We ran HISS + one-dimensional multiphonon theory with HSE06 coupling on the (Ge_Ga–Fe_Ga) defect complex in gallium(III) nitride (M_tot = 5 μ_B at q = +1, M_tot = 4 μ_B at q = 0) (remark: other routes probably dominate; such values missed their lab check badly, and real capture can be far faster) and found that its electron capture cross section by direct multiphonon emission at 300 K for the defect in charge state +1 is 5.8e-20 cm² and its hole capture cross-section σp at 300 K via direct multiphonon emission, defect charge q = 0 before capture is 1.3e-23 cm².